Computed values

According to HSEsol, hexagonal Ti₃Sn has a calculated band gap of 0.00 eV.